crystal  functional  remark  result  experiment
cubic CdS (110)/tetragonal InGaAs2 (100) [zincblende (110)] heterointerface, lattice match 3  r²SCAN+rVV10 with HSE06 band edges  this method missed its lab check  VBM of CdS relative to InGaAs2 -1.56 eV; CBM of CdS relative to InGaAs2 -0.01 eV  -
chalcopyrite AgAlTe2 (103)/rhombohedral MoS2 (0001) heterointerface  r²SCAN+rVV10 with HSE06 band edges  -  VBM of AgAlTe2 relative to MoS2 0.31 eV; CBM of AgAlTe2 relative to MoS2 0.86 eV  -
tetragonal BaTiO3 (100)/orthorhombic Cs2S3 (010) heterointerface  r²SCAN+rVV10 with HSE06 band edges  -  VBM of BaTiO3 relative to Cs2S3 -1.54 eV; CBM of BaTiO3 relative to Cs2S3 -0.67 eV  -
orthorhombic AlInN2 (100) [wurtzite (11-20)]/tetragonal BaWO4 (001) heterointerface  r²SCAN+rVV10 with HSE06 band edges  -  VBM of AlInN2 relative to BaWO4 2.50 eV; CBM of AlInN2 relative to BaWO4 -1.20 eV  -
cubic SrTiO3 (110)/tetragonal SnO2 (110) heterointerface  r²SCAN+rVV10 with HSE06 band edges  -  VBM of SrTiO3 relative to SnO2 0.93 eV; CBM of SrTiO3 relative to SnO2 1.41 eV  the interface of SnO2 with SrTiO3: valence band offset = 0.85 eV (SrTiO3's edge is the higher)
orthorhombic BaAu2P4 (011)/tetragonal La2Pd2O5 (100) heterointerface  r²SCAN+rVV10 with HSE06 band edges  -  VBM of BaAu2P4 relative to La2Pd2O5 1.93 eV; CBM of BaAu2P4 relative to La2Pd2O5 -0.17 eV  -
ε-GaSe (0001)/hexagonal WSe2 (0001) heterointerface  r²SCAN+rVV10  this method missed its lab check  VBM of GaSe relative to WSe2 -0.34 eV; CBM of GaSe relative to WSe2 -0.01 eV  -
xenotime TbPO4 (110)/rhombohedral CaSnF6 (11-20) heterointerface  r²SCAN+rVV10 with HSE06 band edges  4f levels left out  VBM of TbPO4 relative to CaSnF6 2.75 eV; CBM of TbPO4 relative to CaSnF6 2.69 eV  -
F-43m CdS(110) on F-43m InP(110)  r²SCAN+rVV10 with HSE06 band edges  -  VBM of CdS relative to InP -0.87 eV; CBM of CdS relative to InP -0.14 eV  the interface of InP with CdS: valence band offset = 0.77 eV (InP's edge is the higher, (110) face, crystalline CdS on InP(110), photoemission), conduction band offset = 0.3 eV (in size, (100) face, crystalline CdS on InP(100), photoemission)
zinc-blende ZnTe (100)/tetragonal CdSnAs2 (100) heterointerface, lattice match 3  r²SCAN+rVV10  not checked against measurements  VBM of ZnTe relative to CdSnAs2 -0.34 eV; CBM of ZnTe relative to CdSnAs2 1.24 eV  -
zinc-blende ZnTe (110)/tetragonal CuGaTe2 (110) heterointerface  r²SCAN+rVV10 with dielectric-dependent hybrid r²SCAN band edges  -  VBM of ZnTe relative to CuGaTe2 -0.61 eV  -
Aea2 Si2CN4(100) on P-3m1 CaMg2Bi2(0001)  r²SCAN+rVV10 with HSE06 band edges  -  VBM of Si2CN4 relative to CaMg2Bi2 -3.06 eV; CBM of Si2CN4 relative to CaMg2Bi2 2.14 eV  -